With MACE-MPA-0 (machine-learned potential), we obtain for AsCa2K2P in P4mm a KCaAs–KCaP mixing energy (P4/nmm endmembers as reference) of 6.105 meV per atom.